Simulation summary

According to r2SCAN, Ca3YZr2As6 in C2/m has a resistivity times mean free path along worst axis of 61.4 ×10⁻¹⁶ Ω m².

At the r2SCAN level, Ta2AuC in P63/mmc shows a resistivity times mean free path along worst axis of 12.7 ×10⁻¹⁶ Ω m².

According to r²SCAN+rVV10, Bi3 Sb2 in #8 has a resistivity times mean free path along worst axis of 523 ×10⁻¹⁶ Ω m².

According to r²SCAN+U, double perovskite BaYMn₂O₆ in #12 has a resistivity times mean free path along worst axis of 34.3 ×10⁻¹⁶ Ω m² and a spin polarisation of current of 100 %.

According to r2SCAN, Al4 Ba2 Cu1 Pt1 in #38 has a resistivity times mean free path along worst axis of 30.5 ×10⁻¹⁶ Ω m².

At the r²SCAN+U level, Cu1 O6 Pt2 Rh1 in #65 shows a resistivity times mean free path along worst axis of 57.5 ×10⁻¹⁶ Ω m² and a spin polarisation of current of -13 %.

At the r2SCAN level, As2 Ir1 Sr1 in #166 shows a resistivity times mean free path along worst axis of 34.3 ×10⁻¹⁶ Ω m².

At the r²SCAN+rVV10 level, Sr2CaInN in P4/mmm shows a resistivity times mean free path along worst axis of 177 ×10⁻¹⁶ Ω m².